harmonic transition-state theory on RPBE//rev-vdW-DF2 run on dissociation of adsorbed cyclo[CH(SiI2)CHCHCHCH] into adsorbed Cp and SiI2 on the Ni-terminated (100) surface of δ-Ni2Si (lattice parameters b < a < c) (remark: a bond is so stretched that an adsorbate may be little more than its pieces) finished: log₁₀(k_−1/s⁻¹), reverse step, per site with θ = 1 for each reacting adsorbate, T = 300 °C = 2.1
harmonic transition-state theory on r²SCAN+rVV10//rev-vdW-DF2 run on elementary step RuCl4* + AlH3* → AlH3Cl* + RuCl3* on Al-terminated RuAl(100) (remark: the same calculation in rev-vdW-DF2 missed its lab check on barriers; a bond is so stretched that an adsorbate may be little more than its pieces) finished: log₁₀(k_−1/s⁻¹), reverse step, per site with θ = 1 for each reacting adsorbate, T = 300 °C = 2.3
harmonic transition-state theory on optB88-vdW//rev-vdW-DF2 run on the reaction Al(C2H5)2* + IrF6* → Al(C2H5)2F* + IrF5* on Al/Ir-terminated IrAl(110) (remark: the same calculation in rev-vdW-DF2 missed its lab check on barriers) finished: log₁₀(k_−1/s⁻¹), reverse step, per site with θ = 1 for each reacting adsorbate, T = 300 °C = -13.3
harmonic transition-state theory on optB88-vdW//rev-vdW-DF2 run on the reaction AlH2* → AlH* + H* on Al/Co-terminated CoAl(110) (remark: the same calculation in rev-vdW-DF2 missed its lab check on barriers) finished: log₁₀(k_−1/s⁻¹), reverse step, per site with θ = 1 for each reacting adsorbate, T = 300 °C = 12.1
harmonic transition-state theory on r²SCAN+rVV10//rev-vdW-DF2 run on the reaction SiH2* → SiH* + H* on Rh(111) (remark: the same calculation in rev-vdW-DF2 missed its lab check on barriers; the slab's lower magnetic state isn't used; further bonds break past the saddle) finished: log₁₀(k_−1/s⁻¹), reverse step, per site with θ = 1 for each reacting adsorbate, T = 300 °C = 9.0
harmonic transition-state theory on rev-vdW-DF2 run on reaction Mo(N(CH3)2)2* + H* → Mo(N(CH3)2)* + HN(CH3)2* on Mo(111) (remark: this method missed its lab check on barriers) finished: log₁₀(k_−1/s⁻¹), reverse step, per site with θ = 1 for each reacting adsorbate, T = 300 °C = 8.1
harmonic transition-state theory on r²SCAN+rVV10//rev-vdW-DF2 run on the reaction CH3NH* → CH3* + NH* on Si-terminated PtSi(011) (axes b < a < c) (remark: the same calculation in rev-vdW-DF2 missed its lab check on barriers; the surface itself rearranges) finished: log₁₀(k_−1/s⁻¹), reverse step, per site with θ = 1 for each reacting adsorbate, T = 300 °C = -13.3
harmonic transition-state theory on rev-vdW-DF2 run on Al(CH3)Cl* dissociation into AlCl* and CH3* on W(110) (remark: this method missed its lab check on barriers; the barrier may be far too high, as the path may not begin at the reactant's lowest pose) finished: log₁₀(k_−1/s⁻¹), reverse step, per site with θ = 1 for each reacting adsorbate, T = 300 °C = 5.4